DFT results

| Formula | Theory | Remark | Reaction energy (each species adsorbed separately) [eV] |
|---|---|---|---|
| the reaction CH3C(O)2CHC(C)O* + O* → CH3C(O)2CC(C)O* + OH* on Mo(110) | r2SCAN+rVV10//rev-vdW-DF2 | not checked against measurements | 1.40 |